We ran HSE06 on a C_i center in alpha-aluminium oxide (charge +1, spin 1/2, about C1 symmetry, nucleus: Al with 6 O at 1.82 to 2.11 Å, 2.77 Å from the atom with the most spin) (remark: this charge is never the stable one; the isotropic part lacks core polarization) and found that its ²⁷Al Fermi contact coupling A_iso is 28.8 MHz and its ²⁷Al anisotropic hyperfine constant b (A∥ = a + 2b) is 1.85 MHz.